Computed values

compound, system, functional, remark, result
a regular Ge-Ge bond with added F near the interface of GeO2 on Ge(001), 1.1 Å into the Ge from interface 1, HISS, one site in one model; the same calculation in HSE06 missed its lab check, "E(+1/-1) − E_V, with E_V of Ge 0.53 eV"
"Cl-decorated Ge dangling-bond defect (two Ge-Ge back bonds, one Ge-O back bond) close to the Ge(001)-Al2O3 interface", "depth 0.2 Å in the Ge, lower (001) face against Al2O3, interface 2", HISS, one site in one model; one charge is only metastable; a lower structure may be missing; the same calculation in HSE06 missed its lab check, "E(0/-1) − E_V, with E_V of Ge 1.21 eV; E(0/-2) − E_V, with E_V of Ge 1.09 eV; E(-1/-2) − E_V, with E_V of Ge 0.97 eV"
near-interface H interstitial in SiO2/Ge(001), "distance to interface 2 = 0.4 Å, in a-SiO2, CN(O) = 1 at q = +1, CN(O) = 1 at q = -1", HSE, "one site in one model; one charge is only metastable; the H stays a proton, with its electrons on the stack's own atoms; this method missed its lab check", "E(+1/0) − E_V, with E_V of Ge 0.96 eV; E_C − E_t (+1/0, Ge) -0.29 eV; E(+1/0) − E_V, with E_V of amorphous SiO2 4.71 eV; (+1/0) charge transition level below the CBM of amorphous SiO2 2.76 eV"
"threefold-coordinated Ge defect (bonded to three Ge) to which Cl is added, near the interface of HfO2 on (001)-oriented Ge", "depth 0.4 Å in the Ge, upper (001) face against HfO2, interface 1", TASK, one site in one model; one charge is only metastable; a lower structure may be missing; the passivant also bonds to other atoms; the same calculation in HSE06 missed its lab check, "E(+2/0) − E_V, with E_V of Ge -0.89 eV"